Calculated properties

## β-gallium(III) oxide, Li–Fe complex (Li_Ga–Fe_Ga), charge +1, spin 3, on the Ga site with 4 O at a mean 1.84 Å and the Ga site with 6 O at a mean 2.00 Å, about C1 symmetry, nucleus: Li with 4 O at 1.85 to 1.96 Å, part of the defect, 3.32 Å from the atom with the most spin
HSE06 results
a_iso(⁷Li): -0.73 MHz
anisotropic ⁷Li hyperfine constant b (A∥ = a + 2b): 0.49 MHz
C_Q(⁷Li): 0.18 MHz
Voronoi atomic spin population ρ: -0.003 electrons
s-projected spin magnetization within the atom's PAW sphere: -0.001 electrons
p-orbital spin population in the atom's PAW sphere: -0.001 electrons

## GaN (gallium(III) nitride), S–Li complex (S_N–Li_Ga), charge 0, spin 1/2, about Cs symmetry, nucleus: Li with 3 N at 1.91 to 2.23 Å and 1 S at 2.25 Å, part of the defect, 2.23 Å from the atom with the most spin
r2SCAN on HSE06 geometries results
a_iso(⁷Li): -3.93 MHz
anisotropic ⁷Li hyperfine constant b (A∥ = a + 2b): 3.02 MHz
C_Q(⁷Li): 0.41 MHz
Voronoi atomic spin population ρ: 0.023 electrons